Calculated properties

| Formula | System | Functional | Remark | Result |
|---|---|---|---|---|
| neutral hydrolysis in water of the Ti–O bond in the Ti silicate cluster model Ti(OSiH3)2(OH)–OSiH3 | 3 further explicit waters, in pure water, hydrolysis | ωB97M-V/SMD//B3LYP-D4 | this method missed its lab check; the metal has fewer neighbors than in many solids, so may react far more easily than its film; the metal may hold too few waters; ωB97M-V's barriers on metals are below measured ones; forms with a further bridge, which can be much lower, were left out | overall free-energy barrier ΔG‡ (25 °C, largest climb from the reactants or any earlier minimum) 50.2 kJ/mol; lg(k/s⁻¹) per bond from Eyring theory in pure H2O at 25 °C 4.0 |
| oxidation of the In–As bond in the InAs cluster model InCl2(H2O)-AsH2 by Br2 in aqueous solution | 3 further explicit waters, etchant at 1 mol/L, an alternative to the lowest path found, multistep oxidation | LC-ωPBE-D3(BJ)/SMD//B3LYP-D4 | this method missed its lab check; rough, as a constrained structure stands in for a saddle; the metal has fewer neighbors than in many solids, so may react far more easily than its film; the metal may hold too few waters; ωB97M-V's barriers on metals are below measured ones | overall free-energy barrier ΔG‡ (25 °C, largest climb from the reactants or any earlier minimum) 12.3 kJ/mol |
| hydrolysis of the Al–P bond in the AlP cluster model AlCl2(H2O)-PH2 by H2O in aqueous solution | 3 further explicit waters, in pure water, hydrolysis | ωB97M-V/SMD//B3LYP-D4 | this method missed its lab check; the metal has fewer neighbors than in many solids, so may react far more easily than its film; the metal may hold too few waters; ωB97M-V's barriers on metals are below measured ones | overall free-energy barrier ΔG‡ (25 °C, largest climb from the reactants or any earlier minimum) 37.9 kJ/mol; lg(k/s⁻¹) per bond from Eyring theory in pure H2O at 25 °C 6.2 |
| aqueous cleavage of the Si-O bond of Si(OH)2-O in the ring Si(OH)2O(SiH2O) (a cluster model of strained SiO2) by HO2⁻ (keeping its O-O bond) | 3 further explicit waters, etchant at 1 mol/L, associative path | DLPNO-CCSD(T)/CBS//B3LYP-D4 plus ωB97M-V/SMD solvation | this method missed its lab check; another of the molecules may react from a side branch more easily | overall free-energy barrier ΔG‡ (25 °C, largest climb from the reactants or any earlier minimum) 39.5 kJ/mol; common logarithm of the transition-state theory (TST) rate per bond per second in 1 molar etchant at 25 °C 5.9 |
| cleavage of the Si–H bond in the silicon cluster model Si(SiH3)3–H by HF in aqueous solution | no further explicit waters, etchant at 1 mol/L, direct path with no adduct | ωB97M-V/C-PCM//B3LYP-D4 | this method missed its lab check | overall free-energy barrier ΔG‡ (25 °C, largest climb from the reactants or any earlier minimum) 179.3 kJ/mol; common logarithm of the transition-state theory (TST) rate per bond per second in 1 molar etchant at 25 °C -18.6 |
| H3O⁺-assisted hydrolysis of SiH(GeH3)(OH)–GeH3 (a cluster mimicking SiGe) at the Si–Ge bond in water | 3 further explicit waters, etchant at 1 mol/L, direct path with no adduct | ωB97M-V/C-PCM//B3LYP-D4 | this method missed its lab check; probably too high, as the hydronium must stay beside the bond; ωB97M-V's barriers for Ge and SiGe are far above those from measured etch rates | overall free-energy barrier ΔG‡ (25 °C, largest climb from the reactants or any earlier minimum) 162.0 kJ/mol; common logarithm of the transition-state theory (TST) rate per bond per second in 1 molar etchant at 25 °C -15.6 |
| oxidative reaction of H2O2 with the Si–H bond of the silicon model cluster SiH(SiH3)(OH)–H in aqueous medium | 3 further explicit waters, etchant at 1 mol/L, multistep oxidation | r2SCAN-D4/SMD//B3LYP-D4 | this method missed its lab check | overall free-energy barrier ΔG‡ (25 °C, largest climb from the reactants or any earlier minimum) 68.6 kJ/mol; common logarithm of the transition-state theory (TST) rate per bond per second in 1 molar etchant at 25 °C 0.8 |
| Ge(OH)3-GeH3 as a germanium cluster model, Ge-Ge bond oxidized by CH3CO3H(aq) with HF(aq) | 3 further explicit waters, etchant at 1 mol/L, its parts already together, multistep oxidation | ωB97M-V/SMD//B3LYP-D4 | this method missed its lab check; ωB97M-V's barriers for Ge and SiGe are far above those from measured etch rates | overall free-energy barrier ΔG‡ (25 °C, largest climb from the reactants or any earlier minimum) 95.6 kJ/mol; log10 of the Eyring rate constant per bond (s⁻¹) at 25 °C and 1 M preassociated etchant -4.0 |
| aqueous Si-Br bond breaking on post-halogen-etch Si (Si(SiH3)3-Br cluster) with H3PO4 as the attacking species | 3 further explicit waters, etchant at 1 mol/L, associative path | ωB97M-V/SMD//B3LYP-D4 | this method missed its lab check | overall free-energy barrier ΔG‡ (25 °C, largest climb from the reactants or any earlier minimum) 25.1 kJ/mol; common logarithm of the transition-state theory (TST) rate per bond per second in 1 molar etchant at 25 °C 8.4; log10 k_Eyring (second order, per bond, k in L mol⁻¹ s⁻¹, dilute limit, 25 °C) 8.4 |
| the aqueous cleavage of the Si-Si bond of SiF3-SiH2F (a cluster model of silicon) by HF2⁻ | 3 further explicit waters, etchant at 1 mol/L, associative path | r2SCAN-D4/SMD//B3LYP-D4 | this method missed its lab check | overall free-energy barrier ΔG‡ (25 °C, largest climb from the reactants or any earlier minimum) 53.8 kJ/mol; common logarithm of the transition-state theory (TST) rate per bond per second in 1 molar etchant at 25 °C 3.4 |
| Si-C bond-breaking step in wet etching of low-k SiCOH (modeled by the Si(OSiH3)(OH)2-CH3 cluster) by aqueous NH2O⁻ | 3 further explicit waters, etchant at 1 mol/L, an alternative to the lowest path found, direct path with no adduct | r2SCAN-D4/SMD//B3LYP-D4 | this method missed its lab check | overall free-energy barrier ΔG‡ (25 °C, largest climb from the reactants or any earlier minimum) 143.6 kJ/mol |
| aqueous oxidation of the Si-H bond of Si(OSiH3)(SiH3)2-H (a cluster model of silicon's native oxide) by H2O2 with F⁻ | 3 further explicit waters, etchant at 1 mol/L, its parts already together, multistep oxidation | ωB97M-V/SMD//B3LYP-D4 | this method missed its lab check | overall free-energy barrier ΔG‡ (25 °C, largest climb from the reactants or any earlier minimum) 98.7 kJ/mol; log10 of the Eyring rate constant per bond (s⁻¹) at 25 °C and 1 M preassociated etchant -4.5 |
| aqueous Si-N scission with HF2⁻ as the etching species (SiF3-N(CH3)SiH3 cluster for SiCN) | 3 further explicit waters, etchant at 1 mol/L, an alternative to the lowest path found, associative path | ωB97M-V/C-PCM//B3LYP-D4 | this method missed its lab check; ωB97M-V's Si-N barriers are far below those from measured etch rates | overall free-energy barrier ΔG‡ (25 °C, largest climb from the reactants or any earlier minimum) 39.9 kJ/mol |
| the aqueous cleavage of the Si-H bond of Si(SiH3)3-H (a cluster model of silicon) by F⁻ | 1 further explicit water, etchant at 1 mol/L, associative path | r2SCAN-D4/SMD//B3LYP-D4 | this method missed its lab check; with so few waters the barrier may be far off | overall free-energy barrier ΔG‡ (25 °C, largest climb from the reactants or any earlier minimum) 67.2 kJ/mol; common logarithm of the transition-state theory (TST) rate per bond per second in 1 molar etchant at 25 °C 1.0 |
| HF2⁻-induced splitting of the Si–N bond of the water-solvated silicon nitride cluster SiF3-NHSiH3 | 4 further explicit waters, etchant at 1 mol/L, associative path | PBE0-D3(BJ)/SMD//B3LYP-D4 | this method missed its lab check; ωB97M-V's Si-N barriers are far below those from measured etch rates | overall free-energy barrier ΔG‡ (25 °C, largest climb from the reactants or any earlier minimum) 28.4 kJ/mol; common logarithm of the transition-state theory (TST) rate per bond per second in 1 molar etchant at 25 °C 7.8 |
| the aqueous cleavage of the Si-O bond of Si(OSiH3)F2-OSiH3 (a cluster model of SiO2) by HF2⁻ | 6 further explicit waters, etchant at 1 mol/L, associative path | r2SCAN-D4/SMD//B3LYP-D4 | this method missed its lab check | overall free-energy barrier ΔG‡ (25 °C, largest climb from the reactants or any earlier minimum) 29.4 kJ/mol; common logarithm of the transition-state theory (TST) rate per bond per second in 1 molar etchant at 25 °C 7.6 |
| the aqueous cleavage of the Si-N bond of Si(OH)3-N(SiH3)2 (a cluster model of silicon nitride) by H3PO4 with H3O⁺ | 3 further explicit waters, etchant at 1 mol/L, its parts already together, associative path | ωB97M-V/SMD//B3LYP-D4 | this method missed its lab check; ωB97M-V's Si-N barriers are far below those from measured etch rates | overall free-energy barrier ΔG‡ (25 °C, largest climb from the reactants or any earlier minimum) 58.0 kJ/mol; log10 of the Eyring rate constant per bond (s⁻¹) at 25 °C and 1 M preassociated etchant 2.6 |
| H3PO4-assisted hydrolysis of the Ge–Si bond in the SiGe cluster model GeH(SiH3)(OH)-SiH3 in aqueous solution | 3 further explicit waters, etchant at 1 mol/L, direct path with no adduct | PBE0-D3(BJ)/SMD//B3LYP-D4 | this method missed its lab check; ωB97M-V's barriers for Ge and SiGe are far above those from measured etch rates | overall free-energy barrier ΔG‡ (25 °C, largest climb from the reactants or any earlier minimum) 161.7 kJ/mol; common logarithm of the transition-state theory (TST) rate per bond per second in 1 molar etchant at 25 °C -15.5 |
| the aqueous cleavage of the Si-Si bond of SiH3-SiH3 (a cluster model of silicon) by F⁻ | 6 further explicit waters, etchant at 1 mol/L, an alternative to the lowest path found, direct path with no adduct | LC-ωPBE-D3(BJ)/SMD//B3LYP-D4 | this method missed its lab check; rough, as a constrained structure stands in for a saddle | overall free-energy barrier ΔG‡ (25 °C, largest climb from the reactants or any earlier minimum) 116.0 kJ/mol |
| wet-etch step in which aqueous NH2O⁻ breaks the Ge-H bond of SiGe (modeled as the cluster GeH(SiH3)2-H) | 3 further explicit waters, etchant at 1 mol/L, direct path with no adduct | r2SCAN-D4/SMD//B3LYP-D4 | this method missed its lab check; ωB97M-V's barriers for Ge and SiGe are far above those from measured etch rates | overall free-energy barrier ΔG‡ (25 °C, largest climb from the reactants or any earlier minimum) 112.8 kJ/mol; common logarithm of the transition-state theory (TST) rate per bond per second in 1 molar etchant at 25 °C -7.0 |
| aqueous-phase silicon–nitrogen bond hydrolysis assisted by NH3 in silicon nitride modeled as the Si(OH)2F-NHSiH3 cluster | 3 further explicit waters, etchant at 1 mol/L, an alternative to the lowest path found, associative path | ωB97M-V/C-PCM//B3LYP-D4 | this method missed its lab check; a structure keeps a stray imaginary mode; ωB97M-V's Si-N barriers are far below those from measured etch rates | overall free-energy barrier ΔG‡ (25 °C, largest climb from the reactants or any earlier minimum) 37.7 kJ/mol |
| the aqueous cleavage of the Si-O bond of Si(OH)3-OAl(OH)3⁻ (a cluster model of a silicate of Al) by HF | 3 further explicit waters, etchant at 1 mol/L, an alternative to the lowest path found, associative path | LC-ωPBE-D3(BJ)/SMD//B3LYP-D4 | this method missed its lab check; the metal has fewer neighbors than in many solids, so may react far more easily than its film; the metal may hold too few waters; forms with a further bridge, which can be much lower, were left out | overall free-energy barrier ΔG‡ (25 °C, largest climb from the reactants or any earlier minimum) 63.3 kJ/mol |
| breaking of the Si-O bond in Si((CH2)3NH2)(OH)2-OSiH3 by H3PO4 in water (a low-k film or silane monolayer modelled as a cluster) | 3 further explicit waters, etchant at 1 mol/L, associative path | LC-ωPBE-D3(BJ)/SMD//B3LYP-D4 | this method missed its lab check | overall free-energy barrier ΔG‡ (25 °C, largest climb from the reactants or any earlier minimum) 47.9 kJ/mol; common logarithm of the transition-state theory (TST) rate per bond per second in 1 molar etchant at 25 °C 4.4 |
| aqueous-phase scission of the aluminum–nitrogen bond in Al(NH2)2(NH3)-NHAl(NH2)2(NH3) (a molecular model for AlN) by the F⁻ ion | 3 further explicit waters, etchant at 1 mol/L, an alternative to the lowest path found, a path on which the metal first binds the new group | ωB97M-V/SMD//B3LYP-D4 | this method missed its lab check; the metal has fewer neighbors than in many solids, so may react far more easily than its film; the metal may hold too few waters; ωB97M-V's barriers on metals are below measured ones; forms with a further bridge, which can be much lower, were left out | overall free-energy barrier ΔG‡ (25 °C, largest climb from the reactants or any earlier minimum) 63.2 kJ/mol |
| aqueous cleavage of the Ti-N bond of Ti(OOH)(OH)2-NHTi(OH)3 (a cluster model of titanium nitride in peroxide) by HF2⁻ | 3 further explicit waters, etchant at 1 mol/L, a path on which the metal first binds the new group | PBE0-D3(BJ)/SMD//B3LYP-D4 | this method missed its lab check; a structure keeps a stray imaginary mode; rough, as its top isn't a saddle; the metal has fewer neighbors than in many solids, so may react far more easily than its film; the metal may hold too few waters; ωB97M-V's barriers on metals are below measured ones; forms with a further bridge, which can be much lower, were left out | overall free-energy barrier ΔG‡ (25 °C, largest climb from the reactants or any earlier minimum) 18.0 kJ/mol; common logarithm of the transition-state theory (TST) rate per bond per second in 1 molar etchant at 25 °C 9.6 |
| aqueous oxidation of the Si-H bond of SiH2(SiH3)-H (a cluster model of silicon) by peracetic acid with HF | 3 further explicit waters, etchant at 1 mol/L, its parts already together, one-step oxidation | ωB97M-V/SMD//B3LYP-D4 | this method missed its lab check | overall free-energy barrier ΔG‡ (25 °C, largest climb from the reactants or any earlier minimum) 139.4 kJ/mol; log10 of the Eyring rate constant per bond (s⁻¹) at 25 °C and 1 M preassociated etchant -11.6 |
| aqueous Si-Ge scission with the HF/H3O⁺ pair as the etchant (SiH2(OH)-GeH3 cluster for SiGe) | 3 further explicit waters, etchant at 1 mol/L, its parts already together, an alternative to the lowest path found, associative path | LC-ωPBE-D3(BJ)/SMD//B3LYP-D4 | this method missed its lab check; ωB97M-V's barriers for Ge and SiGe are far above those from measured etch rates | overall free-energy barrier ΔG‡ (25 °C, largest climb from the reactants or any earlier minimum) 120.6 kJ/mol |
| aqueous cleavage of the Si-C bond of Si(OH)2-CH2 in the ring Si(OH)2CH2(SiH2CH2) (a cluster model of SiC or SiCO) by F⁻ | 3 further explicit waters, etchant at 1 mol/L, associative path | PBE0-D3(BJ)/SMD//B3LYP-D4 | this method missed its lab check | overall free-energy barrier ΔG‡ (25 °C, largest climb from the reactants or any earlier minimum) 73.6 kJ/mol; common logarithm of the transition-state theory (TST) rate per bond per second in 1 molar etchant at 25 °C -0.1 |
| aqueous oxidation of the Si-Si bond of SiH(OSiH3)2-SiH3 (a cluster model of silicon's native oxide) by HO2⁻ | 3 further explicit waters, etchant at 1 mol/L, multistep oxidation | PBE0-D3(BJ)/SMD//B3LYP-D4 | this method missed its lab check | overall free-energy barrier ΔG‡ (25 °C, largest climb from the reactants or any earlier minimum) 25.3 kJ/mol; common logarithm of the transition-state theory (TST) rate per bond per second in 1 molar etchant at 25 °C 8.4 |
| Si–N bond cleavage in Si(CH3)2(NH2)-NHSiH3 (SiCN cluster model) by HO2⁻ in aqueous solution with the anion's O–O bond left intact | 3 further explicit waters, etchant at 1 mol/L, associative path | PBE0-D3(BJ)/SMD//B3LYP-D4 | this method missed its lab check; ωB97M-V's Si-N barriers are far below those from measured etch rates | overall free-energy barrier ΔG‡ (25 °C, largest climb from the reactants or any earlier minimum) 76.0 kJ/mol; common logarithm of the transition-state theory (TST) rate per bond per second in 1 molar etchant at 25 °C -0.5 |
| the aqueous cleavage of the Si-Si bond of SiF3-SiH2F (a cluster model of silicon) by F⁻ | 3 further explicit waters, etchant at 1 mol/L, an alternative to the lowest path found, associative path | DLPNO-CCSD(T)/CBS//B3LYP-D4 plus ωB97M-V/SMD solvation | this method missed its lab check; rough, as a constrained structure stands in for a saddle | overall free-energy barrier ΔG‡ (25 °C, largest climb from the reactants or any earlier minimum) 83.2 kJ/mol |
| the aqueous cleavage of the Si-Cl bond of Si(SiH3)3-Cl (a cluster model of silicon after a halogen's etch) by HF | 3 further explicit waters, etchant at 1 mol/L, associative path | r2SCAN-D4/SMD//B3LYP-D4 | this method missed its lab check; a lower path may exist | overall free-energy barrier ΔG‡ (25 °C, largest climb from the reactants or any earlier minimum) 28.6 kJ/mol; common logarithm of the transition-state theory (TST) rate per bond per second in 1 molar etchant at 25 °C 7.8 |